## Ni2BaSi(11-20) slab (P6_3/mmc), 10.0 Å film
r2SCAN+rVV10 results
remark: doubtful
density of states within about 0.2 eV of the Fermi energy: 0.700 states/eV per atom

## MoNb10(001) slab (C2/m), 12.3 Å film
r2SCAN+SOC results
density of states within about 0.2 eV of the Fermi energy: 1.164 states/eV per atom

## Au2PdTi(001) slab (Pmmn), 9.9 Å film
LDA results
density of states within about 0.2 eV of the Fermi energy: 0.844 states/eV per atom

## ordered ZrS0.5Se0.5Te (Pm), sheet, 4 layers
rVV10 results
density of states within about 0.2 eV of the Fermi energy: 0.208 states/eV per atom

## Sn2InCu(110) slab (P4/mmm), 9.1 Å film
PBEsol results
remark: doubtful
density of states within about 0.2 eV of the Fermi energy: 0.420 states/eV per atom

## Pt7Ag4 (C2/m), (100) surface, 8.9 Å film
PBEsol results
density of states within about 0.2 eV of the Fermi energy: 0.918 states/eV per atom

## TiNb3C2As2 (P3m1)
optB88-vdW results
density of states within about 0.2 eV of the Fermi energy: 0.285 states/eV per atom

## Pt2BaAs2 (I4/mmm)
vdW-DF3-opt2 results
density of states within about 0.2 eV of the Fermi energy: 0.539 states/eV per atom